{"formula": "amorphous Ga2O3", "case": "O atom (bonded to 3 Ga; 3.46 Å from the defect) at an O vacancy holding one H (charge -1; as H on metal; the missing O was bonded to 3 Ga; nearest metals Ga at 1.4 Å, Ga at 1.5 Å, Ga at 2.6 Å, Ga at 2.8 Å and Ga at 3.4 Å)", "xc": "HSE06 on r2SCAN geometries", "remark": "such values missed their lab check; a learned potential made the glass; the structure isn't a minimum in HSE06; metals trap two of the electrons", "¹⁷O quadrupolar coupling constant C_Q [MHz]": 6.66}
{"formula": "amorphous indium zinc oxide with an atomic In:Zn ratio of 2:1", "case": "O atom (bonded to 1 In and 3 Zn at 1.93 to 2.15 Å), pristine, quenched model 3", "xc": "r2SCAN with semicore states", "remark": "such values missed their lab check; a learned potential made the glass", "¹⁷O quadrupolar coupling constant C_Q [MHz]": -1.47}
{"formula": "amorphous multicomponent oxide with In, Ga and Zn cations in a mole ratio of 5:1:6", "case": "O atom (bonded to 2 In and 2 Zn; 2.91 Å from the defect) at interstitial H (charge +1; as a hydroxyl; nearest metals Ga at 2.4 Å, In at 2.6 Å, Zn at 2.9 Å, In at 3.1 Å and In at 3.2 Å)", "xc": "r2SCAN", "remark": "such values missed their lab check; a learned potential made the glass", "¹⁷O quadrupolar coupling constant C_Q [MHz]": 3.88, "electric-field-gradient (EFG) asymmetry η": 0.42}
{"formula": "amorphous indium gallium oxide with an atomic In:Ga ratio of 1:2", "case": "O atom (bonded to 1 In and 2 Ga at 1.87 to 2.11 Å), pristine, quenched model 3", "xc": "r2SCAN with semicore states", "remark": "such values missed their lab check; a learned potential made the glass", "¹⁷O quadrupolar coupling constant C_Q [MHz]": 6.11}